clean (110) facet of Mo, reaction SiMe(NMe2)3 → SiMe(NMe2)2* + NMe2* (SiMe(NMe2)3 = tris(dimethylamino)(methyl)silane), 1.12 nm² of surface per supercell | optB88-vdW//r²SCAN+rVV10 (remark: not checked against measurements) | reaction energy (from the separated reactants to the adsorbed products, with the surface annealed): -3.16 eV
the reaction C2H5* → CH3CH* + H* on Ru(0001) | optB88-vdW//rev-vdW-DF2 (remark: not checked against measurements) | reaction energy (each species adsorbed separately): -0.38 eV
H-terminated Si(111) with one H per top-layer Si atom, etch step (*Si)SiF3 → *SiF + SiF2(g) (SiF2 leaving; once the site has reacted with 2 HF), periodic surface cell, 1.15 nm² in area | r²SCAN+rVV10 (remark: not checked against measurements) | reaction energy (to the adsorbed products, before desorption): 1.78 eV
clean (110) facet of W, reaction C6H9* + H2 → hexyne + H* at a full inhibitor layer of 3-hexyne (bound by hexyne → C6H9* + ½ H2; 3.4 per nm²), 1.48 nm² of surface per supercell | optB88-vdW//r²SCAN+rVV10 (remark: r2SCAN+rVV10 missed its lab check on layers' densities and losses) | reaction energy (from the separated reactants to the adsorbed products): -1.06 eV | reaction energy (from the separated reactants to the separated products): 2.58 eV | desorption energy of the gaseous product: 3.64 eV
a-Ta2O5 with an OH site density of 4.7 sites/nm², reaction O-H* + Ru(chd)(CO)3 → O-Ru(CO)3(chd·H)* (Ru(chd)(CO)3 = tricarbonyl(1,3-cyclohexadiene)ruthenium), 1.27 nm² of surface per supercell | rev-vdW-DF2//r²SCAN+rVV10 (remark: not checked against measurements; one patch of a glass that a learned potential made; other bonds change too; the slab has a lower form) | reaction energy (from the separated reactants to the adsorbed products): -0.50 eV
elementary step SiF3* + * → SiF2* + F* on Rh(211) | RPBE//rev-vdW-DF2 (remark: not checked against measurements) | reaction energy (each species adsorbed separately): 0.48 eV
clean TiN(100), reaction Si(nBu)(OH)3 → C4H11O3Si* + H* (by O-H scission, with the H going to the surface's N; Si(nBu)(OH)3 = butyltrihydroxysilane), 1.16 nm² of surface per supercell | rev-vdW-DF2//r²SCAN+rVV10 (remark: not checked against measurements) | reaction energy (from the separated reactants to the adsorbed products): -1.69 eV
the reaction SiO* → O* + Si* on Al-terminated Al3Ta(110) | r²SCAN+rVV10//rev-vdW-DF2 (remark: not checked against measurements) | reaction energy (each species adsorbed separately): -0.35 eV
NH2/NH-terminated amorphous Si3N4 (4.3 NH2/nm², 4.3 NH/nm²), reaction C2H3O2* + H* → AcOH at a full inhibitor layer of acetic acid (bound by AcOH + NH2* → C2H3O2* + NH3; 4.3 per nm²), 1.16 nm² of surface per supercell | ωB97M-V//r²SCAN+rVV10 (remark: r2SCAN+rVV10 missed its lab check on layers' densities and losses; its edge-sharing tetrahedra may be unusually reactive; one patch of a glass that a learned potential made; the slab has a lower form) | reaction energy (to the adsorbed products): 2.05 eV | reaction energy (to the separated products): 4.24 eV | desorption energy of the gaseous product: 2.19 eV
a-HfO2 with an OH site density of 6.7 sites/nm², reaction O-H* + ZrCp(NMe2)3 → O-Zr(C5H5)(NMe2)2* + HNMe2 (ZrCp(NMe2)3 = (cyclopentadienyl)tris(dimethylamido)zirconium), 1.19 nm² of surface per supercell | optB88-vdW//r²SCAN+rVV10 (remark: not checked against measurements; one patch of a glass that a learned potential made) | reaction energy (from the separated reactants to the adsorbed products): -1.60 eV | reaction energy (from the separated reactants to the separated products): -1.12 eV | reaction energy (from the separated reactants to the separated products, with the surface annealed): -1.21 eV | desorption energy of the gaseous product: 0.48 eV
the reaction cod* → cyclo[CH2CH2CHCHCH2CHCHCH]* + H* on Cu(111), cod: 1,5-cyclooctadiene | r²SCAN+rVV10//rev-vdW-DF2 (remark: not checked against measurements) | reaction energy (each species adsorbed separately): 0.20 eV
a-SiO2 with an OH site density of 4.1 sites/nm², reaction [CH3O3S]* + HfCl4 → Cl* + [CH3O3S]HfCl3 at a full inhibitor layer of methanesulfonic acid (bound by MeSO3H + OH* → CH3SO3* + H2O; 3.4 per nm²), less one molecule per cell,, 1.45 nm² of surface per supercell | ωB97M-V//r²SCAN+rVV10 (remark: not checked against measurements; one patch of a glass that a learned potential made; the slab has a lower form) | reaction energy (from the separated reactants to the adsorbed products): -0.93 eV
reaction Mo((CH3)3CN)(N(CH3)2)* → Mo(N(CH3)2)* + (CH3)3CN* on Si-terminated Mo3Si(110) | RPBE//rev-vdW-DF2 (remark: this method puts whole depositions too far uphill) | reaction energy (each species adsorbed separately): 0.40 eV